Q: What does r²SCAN+rVV10 give for the band of the O-H stretch of hydrogen-bonded OH bonded to two Al and Zn (the lower in wavenumber of 2 such; one mode per cell) at the reacting site after the step O-SiMe3* + ZnEt2 → O-ZnEt* + SiMe3Et (earlier: SiMe3(NMe2) binds at O-H and loses NMe2 as HNMe2) on hydroxylated alpha-Al2O3 (0001) carrying 15.3 × 10¹⁴ bridging OH/cm² (1.4 nm² cell) (remark: the product may have lower forms)?
A: The average bond length for the stretching mode is 0.977 angstrom, the Cartesian interatomic force constant along the bond is 42.1 eV/Å² and the H···O hydrogen bond distance is 2.02 angstrom.

Q: What does r2SCAN give for an H atom (neighbours Zn at 1.64 Å (which has 3 O), Zn at 1.68 Å (3 O); nearest O at 2.86 and 2.89 Å) at an O vacancy holding two H (charge 0; as two H on metals; the missing O was bonded to 1 Ga and 3 Zn; nearest metals Zn at 1.9 Å, Zn at 2.0 Å, Zn at 2.5 Å, Ga at 3.2 Å and Zn at 3.3 Å) in amorphous multicomponent oxide with In, Ga and Zn cations in a mole ratio of 2:1:3 (remark: such values missed their lab check, which had only other elements; a learned potential made the glass)?
A: The ²H C_Q is 0.055 MHz and the quadrupolar asymmetry parameter η_Q is 0.72.

Task: estimate the PBEsol ΔSCF on r²SCAN+rVV10 geometries result for a Cl atom (in Cl4Ta; bonded to Ta) of reacted TaCl5 (split into Cl4Ta (on Ir and O) and Cl (on Ir)) on p(2×2)-O/Ir(111) (0.25 ML, fcc hollow) (coverage 0.98 per nm²) (remark: not checked against measurements; other products may be lower).
Answer: ΔE_B(Cl 2p3/2) + Φ(adsorbate-free surface), relative to the average over 5 Cl bonded to Ta in gaseous TaCl5 -2.20 eV

Task: estimate the harmonic transition-state theory on rev-vdW-DF2 result for the elementary step RuCl2(CO)3* → RuCl2(CO)2* + CO* on Ru(0001) at an B precoverage of 23.6 nm⁻² (1.02 nm² cell) (remark: this method missed its lab check on clean surfaces' barriers; the layer has a lower arrangement that the search missed; the barrier may be too high, as the path starts above the reactants' lowest state; the saddle has no imaginary mode on a rigid slab; the search may have missed a lower arrangement of the layer; a lower path, on which other bonds change too, may exist; may be too fast, as any rise to the separated fragments isn't counted).
Answer: log10 of the reactive sticking coefficient at 300 °C 0.0

Task: estimate the r²SCAN on HSE06 geometries result for Fe on Ga's site next to interstitial N in wurtzite GaN (P63mc) (charge +1, spin 5/2, about C1 symmetry, nucleus: Ga with 4 N at 1.89 to 1.91 Å, 3.63 Å from the atom with the most spin) (remark: a state with opposed spins is lower; not HSE06's ground state).
Answer: C_Q(⁶⁹Ga) 43.7 MHz and net unpaired spin inside the atomic Voronoi polyhedron -0.009 electrons

Q: What does r²SCAN+rVV10 on rescaled rev-vdW-DF2 geometries give for near-surface O diffusion into the Sc-terminated ScSi(010) slab (axes c < a < b, 1.7 O atoms/nm², from its most stable site on the surface to that up to 2.15 Å deep) (remark: not checked against measurements; run without spin, though it may be magnetic)?
A: The overall activation energy (no ZPE) is 2.29 eV.

Task: estimate the LAK on r²SCAN geometries result for Te-doped 4H-SiC (P6₃mc, 0.781% of C sites substituted, 3.8×10²⁰ cm⁻³) (periodic array of neutral dopants, site beside 4 Si (hexagonal), at the undoped r2SCAN lattice, site symmetry m, no spin-orbit coupling) (remark: not checked against measurements; another form is close in energy, and other methods may prefer it; one dopant per cell can't show mixed charge states).
Answer: host-band free-carrier density normalised to the dopant density 0.00

Task: estimate the r²SCAN ΔSCF on r²SCAN+rVV10 geometries result for an F atom (in F4Mo; bonded to Mo; F-Mo 1.91 Å) of reacted MoF6 (split into F4MoO (with O from the slab, on O and Ti) and 2 × F (on Ti)) on bare r-TiO2(110) (rutile phase) (coverage 0.87 per nm²) (remark: its lab check passed, but had no case like this; other products may be lower).
Answer: F 1s binding energy (referenced to the vacuum level of the adsorbate-free surface, calibrated to one measured line) 688.96 eV

Q: What does r²SCAN with semicore states give for an In atom (bonded to 6 O at 2.07 to 2.33 Å) in non-crystalline In-Zn oxide of metal composition In:Zn = 1:1 (defect-free, quenched sample 5) (remark: such values missed their lab check, which had only other elements; a learned potential made the glass)?
A: The ¹¹⁵In nuclear quadrupole coupling constant (C_Q) is -224 MHz.

Task: estimate the r²SCAN+rVV10 result for the reaction O-H* + O-La(C5H5)2* → (O)2La(C5H5)* + CpH (later ligand exchange; following O-H* + LaCp3 → O-La(C5H5)2* + CpH; the grafted La is bonded to one O and two OH of the surface) on hydroxylated hexagonal La2O3(0001) surface with 10.0 OH/nm² (1.20 nm² cell) (remark: this method missed its lab check on barriers).
Answer: activation barrier 1.08 eV, reverse reaction barrier relative to the adsorbed product state 0.03 eV and overall kinetic barrier for reaction and desorption (largest cumulative climb between any state and a later one) 1.81 eV

Task: estimate the LAK on r²SCAN geometries result for an In atom (bonded to 6 O at 2.08 to 2.29 Å) in non-crystalline In-Zn oxide of metal composition In:Zn = 5:1 (defect-free, quenched sample 6) (remark: such values missed their lab check, which had only other elements; a learned potential made the glass).
Answer: ¹¹⁵In nuclear quadrupole coupling constant (C_Q) -229 MHz

Task: estimate the r²SCAN+rVV10 result for the reaction Ge-Se + HF → Ge-F + H-Se of one molecule with one Ge-Se bond in glassy GeSe2 (at one 2.56 Å bond picked for a low transition state, with the attacked Ge bonded to 2 Se, and the leaving Se to 2 Ge at an angle of 111° to the bond, with the molecule beside it, before it reacts) (remark: a learned potential made the glass).
Answer: d(Ge–Se) between the attacked and leaving atoms 2.62 angstrom, distance of the molecule's fluorine atom from the attacked germanium atom 3.23 angstrom, distance of the transferred hydrogen atom from the molecule's fluorine atom 0.97 angstrom and distance between the leaving-group selenium and the transferring hydrogen 2.09 angstrom

Q: What does r2SCAN give for an O atom (bonded to 3 In; to 2 In and 1 Zn without the defect; 3.83 Å from the defect) at interstitial H (charge -1; as a hydroxyl; nearest metals Zn at 2.4 Å, Zn at 2.4 Å, In at 2.6 Å, In at 2.7 Å and Zn at 2.7 Å) in non-crystalline In-Zn oxide of metal composition In:Zn = 1:2 (remark: such values missed their lab check; a learned potential made the glass; it may ionize in a larger cell; metals trap two of the electrons, and in HSE06 such forms are almost never as stable as charge +1; includes a lasting rearrangement of the glass)?
A: The ¹⁷O quadrupole coupling constant (C_Q) is -5.89 MHz and the quadrupolar asymmetry parameter η_Q is 0.86.

Q: What does PBEsol give for a lone Os ad-atom on Zn(0001) (remark: the same calculation in r2SCAN+rVV10 missed its lab check on barriers; the adatom is partly embedded, or the surface buckles under it)?
A: The minimum activation energy for surface diffusion by hopping is 1.105 eV.

Task: estimate the r2SCAN result for an Co atom inserted into amorphous Y2O3 (mean over cells' lowest sites) (remark: not checked against measurements; a learned potential made the glass; charge or spin leaves the guest in some cells).
Answer: (−1/0) defect level above the top of the valence band 3.66 eV

Q: What does ωB97M-V/C-PCM//B3LYP-D4 give for the reaction of water with Si(SiH3)3-F (a cluster model for silicon previously etched with a halogen) that breaks the Si-F bond in aqueous solution (4 further explicit waters, in pure water, associative path) (remark: this method missed its lab check; in ωB97M-V/SMD it lies below a neighboring minimum, so is no barrier from that side)?
A: The TS2 free energy referenced to the free reactants (H-transfer step, T = 25 °C) is 79.8 kJ mol⁻¹ and the G(TS3) − G(separated reactants) at 25 °C for Si–F bond breaking with 3 H transfers is 86.9 kJ mol⁻¹.

Task: estimate the rev-vdW-DF2 result for an ordered monolayer of the carboxylic acid C8H8O2 (R-COOH → RCOO* + ½ H2, R = benzyl) on bare Au(111) (3.92 molecules per nm², 2 per cell) (remark: this kind of calculation missed its lab check; without the herringbone reconstruction).
Answer: film thickness from the topmost atom of the uncoated substrate to the topmost atom of the monolayer, ignoring hydrogen 6.7 angstrom

Q: What does r2SCAN give for the Al–Ga complex (Al_Si–Ga_Si) in silicon (Si) (net spin 0 μB at charge 0 and 1 μB at charge -1)?
A: The ΔQ (0/-1) is 1.44 amu^½ Å and the largest shift in atomic position between the relaxed 0 and -1 charge states is 0.12 angstrom.

Q: What does B3LYP-D4/C-PCM give for Si–O bond cleavage in the low-k organosilicate cluster model Si(CH3)2(OH)–OSiH3 by two HF molecules in aqueous solution (3 further explicit waters, etchant at 1 mol/L, its parts already together, associative path) (remark: this method missed its lab check)?
A: The ΔG(lower → upper point) at T = 25 °C using the barrier-determining pair from ωB97M-V is 87.3 kJ mol⁻¹.

Task: estimate the r²SCAN with half a core hole result for an O atom (neighbours Zn at 1.90 Å (which has 4 O), Zn at 1.92 Å (4 O), Zn at 2.01 Å (4 O), Zn at 2.06 Å (5 O)) in amorphous In-Zn oxide (In:Zn = 1:3) (defect-free, quenched sample 5, 1 eV broadening, energy scale calibrated to ZnO's measured peak) (remark: such values missed their lab check; a learned potential made the glass).
Answer: X-ray absorption onset E_onset at the O K edge (0.25 Mb criterion) 531.94 eV, O K-edge XAS centroid (528–548 eV) 539.14 eV, O K-edge XANES peak energy (peak 1 of 3) 534.4 eV, O K-edge XAS peak position (peak 2 of 3) 542.0 eV and E_peak (O K-edge absorption, peak 3 of 3) 544.3 eV

Q: What does ωB97M-V/SMD//B3LYP-D4 give for Si–Cl bond scission by OH⁻(aq) in the Si(SiH3)3–Cl cluster representing a halogen-etched Si surface (4 further explicit waters, etchant at 1 mol/L, associative path) (remark: this method missed its lab check)?
A: The Gibbs energy change ΔG for forming the prereaction complex from the separated reactants at 25 °C is 26.0 kJ mol⁻¹, the ΔG(INT) vs. separated reactants (adduct, 25 °C) is 12.2 kJ mol⁻¹ and the Gibbs free energy change from the separated reactants to the product complex at 25 °C is -79.0 kJ mol⁻¹.

Q: What does ωB97X-D3(BJ) give for the transition state of the gas-phase ligand exchange Rh(EtCp)(chd) + AlCl3 → Rh(chd)Cl + Al(EtCp)Cl2 (singlet path, step 1 of 2; chd: 1,3-cyclohexadiene)?
A: The imaginary frequency ν‡ (absolute value) is 67 1/cm and the sum of Hirshfeld charges on the atoms of the first reactant is 0.37 e.

Task: estimate the r²SCAN on HSE06 geometries result for Mn on Hf's site in HfZrO4 (Pc) (polar orthorhombic phase, Hf and Zr in alternate (001) planes, charge +1, spin 2, about C1 symmetry, nucleus: Hf with 7 O at 2.02 to 2.35 Å, 3.32 Å from the atom with the most spin) (remark: a state with opposed spins is lower; the ground state is unsure).
Answer: net unpaired spin inside the atomic Voronoi polyhedron 0.003 electrons

Task: estimate the rev-vdW-DF2 with HSE06 band edges result for Ca incorporated on the In sublattice (Ca_In) in ordered In0.5Al0.5P (P-4m2) (with the pure elements as reservoirs) (remark: not checked against measurements).
Answer: defect formation energy with E_F halfway between the VBM and CBM -0.46 eV and stable charge state q at midgap E_F -1 e